First-principles data

β-potassium silanide was studied in DFT (r2SCAN), where its highest polar longitudinal frequency equals 2000 cm-1.

ordered Cd0.5Zn0.5O (space group #36) was studied in DFT (r2SCAN), where its highest polar longitudinal frequency equals 544 cm-1.